DFT results

Crystal	Space group	Theory	Formation energy [eV/atom]
sulvanite VCu3S4	-	BLYP	-0.67
In2BaO4	P2_1/c, monoclinic	HSE06+D3	-2.05